Simulation summary

In3Al2N3Sb2 [R3m, #160] by r2SCAN meta-GGA (remark: doubtful: two programs disagree under PBEsol) → c-axis length 57.44 Å
chalcopyrite BeSiN2, +0.75% equibiaxial strain in (100) by r2SCAN meta-GGA → c-axis length 8.181 Å, mass per unit volume 3.213 g/cm^3, mean distance to the closest neighbouring atom 1.753 Å, smallest first-neighbour distance of silicon 1.745 Å, first-shell Si bond distance (max.) 1.746 Å, strain component in the direction normal to (100) -0.603 % [experimental value: unstrained BeSiN2 (wurtzite, P63mc): density 3.24 g/cm³ (X-ray density)]
Ti3Pt4 [I4/mmm, #139], uniaxial strain ∥ [100]: +0.8% by r2SCAN meta-GGA → c-axis length 19.89 Å, mass per unit volume 13.75 g/cm^3, mean distance to the closest neighbouring atom 2.632 Å, smallest first-neighbour distance of titanium 2.580 Å, first-shell Ti bond distance (max.) 3.372 Å, average lateral strain -0.335 %
Ba2GaO4 [I4/mmm] by r2SCAN meta-GGA (remark: doubtful: two programs disagree under PBEsol) → c-axis length 13.20 Å